compound & space group & system & functional & heat-carrier mean free path (median) [nm] & median group velocity of heat-carrying phonons [km s⁻¹] & thermal-conductivity-weighted median phonon lifetime [ps] \\
\hline
Ba2ZnRhO6 & Fm-3m & at 300 K & DFT (r2SCAN) & 12 & 2.8 & 4.7 \\
Ga₄As₃N & P4̄3m & at 300 K & DFT (r2SCAN) & 140 & 2.5 & 56 \\
MgZnSnO₄ & Imma & at 600 K & DFT (r2SCAN) & 55 & 3.5 & 15 \\
inverse spinel CuFe₂O₄ & Imma & at 300 K & r2SCAN+U & 110 & 3.5 & 25 \\
Ca2CuRuO6 & P21/c & at 300 K & DFT (r2SCAN) & 24 & 3.5 & 5.5 \\
In₂AsP & P4̄m2 & at 300 K & r2SCAN+rVV10 & 950 & 2.4 & 400 \\
Ba4BiSbO & I4mm & at 600 K & r2SCAN+rVV10 & 8.8 & 1.6 & 5.2 \\
Ba₂MnTeO₆ & Fm3̄m & at 600 K & r2SCAN+U & 12 & 2.7 & 4.1 \\
HfTi₃O₈ & P1̄ & at 300 K & DFT (r2SCAN) & 12 & 3.3 & 3.6 \\
Ca₅MgTe₆ & C2/m & at 300 K & r2SCAN+rVV10 & 58 & 2.1 & 27 \\
Cu₂Si₂AsP₃ & C2 & at 300 K & DFT (r2SCAN) & 100 & 3.0 & 31 \\
Ni₃B & Pnma & at 300 K & DFT (r2SCAN) & 22 & 3.0 & 6.3 \\